Calculated properties

We ran r²SCAN on tetragonal Ce$_2$CrReN$_6$ (space group I4mm, No. 107) and found that its mean atomic volume is 11.5 A^3/atom. When triclinic C$_3$H$_4$O$_2$Se (space group P$\bar{1}$, No. 2) is calculated with r2SCAN+rVV10, the mean atomic volume is 11.9 A^3/atom. When Ag3NbO4 (space group P2/c) is calculated with r²SCAN, the mean atomic volume is 15.2 A^3/atom. We ran r2SCAN+U on monoclinic Ag$_2$Ni$_2$TiO$_5$ (space group Pm, No. 6) and found that its mean atomic volume is 11.8 A^3/atom.